DFT results

Q: What does r2SCAN+rVV10 give for wurtzite ZnO doped with Sn (2.08% of cation sites), charge-compensated by cation vacancies (2.08% of cation sites) (relaxed lattice parameters and positions (zero stress), one Zn46SnO48 SQS, no configurational averaging)?
A: The mean qB(Zn) is 1.29 e, the mean qB(Sn) is 2.43 e and the mean qB(O) is -1.29 e.